[r²SCAN] LaPd2 (space group Fd-3m, no. 227) (remark: doubtful: two programs disagree under PBEsol): density = 9.721 g/cm³, mean distance to the nearest neighbour = 2.929 Å, lattice constant a = 7.833 Å, mean distance from the La site to its 16 nearest neighbours = 3.284 Å
[GGA-PBEsol] MnOTe2Y (space group C2/m, no. 12): density = 6.641 g/cm³, mean distance to the nearest neighbour = 2.412 Å, lattice constant a = 11.69 Å, lattice constant b = 3.846 Å, lattice constant c = 9.255 Å, β of the conventional cell = 94.30 °
[GGA-PBEsol] PuRu2 (space group P63/mmc, no. 194): density = 14.77 g/cm³, mean distance to the nearest neighbour = 2.705 Å, lattice constant a = 5.257 Å, lattice constant c = 8.382 Å, mean distance from the Ru site to its 6 nearest neighbours = 2.619 Å [experimental value: PuRu2 (Cu2Mg type, Fd-3m): density 14.06 g/cm³ (Pu-rich, X-ray density)]
[GGA-PBEsol] TiCo7 (space group Fm-3m), -2.25% biaxial strain in the (001) plane: density = 9.083 g/cm³, mean distance to the nearest neighbour = 2.419 Å, shortest distance from Ti to its first shell of neighbours = 2.419 Å, longest distance from Ti to its first shell of neighbours = 2.482 Å, strain normal to the (001) plane = 2.724 %
[r2SCAN+D3(BJ)] NbSSe (space group R-3m, no. 166): density = 5.372 g/cm³, mean distance to the nearest neighbour = 2.535 Å, lattice constant a = 3.417 Å, lattice constant c = 37.39 Å, mean distance from the Nb site to its 6 nearest neighbours = 2.535 Å
[r²SCAN] ordered Cd0.25Mg0.75S0.75Se0.25 (space group Pmm2, no. 25): density = 3.098 g/cm³, mean distance to the nearest neighbour = 2.480 Å, lattice constant a = 4.095 Å, lattice constant b = 4.095 Å, lattice constant c = 11.52 Å, mean distance from the Mg site to its 4 nearest neighbours = 2.490 Å
[r²SCAN] CaH2 (space group Fm-3m), started as fluorite: density = 1.755 g/cm³, mean distance to the nearest neighbour = 2.347 Å, lattice constant a = 5.421 Å, shortest distance from Ca to another atom = 2.347 Å [experimental value: CaH2 (Pnma): density 1.9 g/cm³ (298 K)]
[r²SCAN] Al6K (space group Pm-3m, no. 221): density = 1.377 g/cm³, mean distance to the nearest neighbour = 2.790 Å, lattice constant a = 6.235 Å, mean distance from the Al site to its 5 nearest neighbours = 2.616 Å